Simulation summary

| Compound | Case | Functional | Remark | Centroid of the lowest minority-spin Ta d-derived conduction-band level above the VBM [eV] | Lower edge of the lowest minority-spin Ta d band in the conduction band relative to the VBM [eV] | Upper band edge of the lowest minority-channel Ta d state in the conduction band relative to the VBM [eV] | Occupation of the lowest Ta d level in the conduction band in the minority-spin channel [%] | Ta character of the lowest minority spin Ta d-derived conduction-band level [%] |
|---|---|---|---|---|---|---|---|---|
| rutile GeO2 (P42/mnm) with Ta on 2.08% of the Ge sites (7.5×10²⁰ cm⁻³) | periodic array of neutral dopants, at the undoped r2SCAN lattice, no spin-orbit coupling | LAK on r2SCAN geometries | not checked against measurements; dopant states pin the Fermi level, so the carrier count is an estimate | 5.13 | 4.98 | 5.37 | 0.0 | 49 |